Simulation summary

According to GGA-PBEsol, NbGaBa2O6 (Fm-3m) (+3% biaxial strain in the (111) plane, other dimensions held) has a lowest zone-centre optic mode frequency (negative when imaginary) of 104.9 cm-1, a mean high-frequency relative permittivity of 5.207, a long-wavelength index of refraction (isotropic average) of 2.282 and a birefringence Δn (ne − no) of -0.017. At the r²SCAN level, Lu4Ba3O9 (R32) shows a lowest zone-centre optic mode frequency (negative when imaginary) of 24.45 cm-1, a mean high-frequency relative permittivity of 4.023, a long-wavelength index of refraction (isotropic average) of 2.006 and a birefringence Δn (ne − no) of 0.043.